one-shot HSE06 on r2SCAN+rVV10 orbitals and geometries run on free-standing HfO2 slab (parent phase: tetragonal P42/nmc, orientation: (101), cation layers: 6), indexed on a 3.6 × 3.6 × 5.2 Å cell, with 2 H2O taken up on each face, doped with 2 Al for Hf and 1 O vacancy per 45 Å² cell, dopants in the middle layers (remark: not checked against measurements) finished: ΔE_sol vs. corundum and monoclinic HfO2 = 0.567 eV per Al